First-principles data

formula	symmetry	case	theory	remark	binding energy (positive if they attract) [eV]
Ru	P63/mmc	C-N pair (interstitial C and interstitial N), 96-site supercell, 2.68 Å apart, sharing 2 host neighbours, C beside 6 Ru, N beside 6 Ru	r²SCAN	not checked against measurements	-0.356
Mo	Im-3m	W-F complex (substitutional W and off-center substitutional F on two Mo sites), separated by 3.80 Å, their lattice sites by 4.46 Å, 2 host atoms adjacent to both, 5 Mo around F, 108-site supercell	RPBE on rescaled r2SCAN geometries	the same calculation in r2SCAN missed its lab check on indium's pairs in Cu and Ag; may include binding to the vacancy beside F	-0.008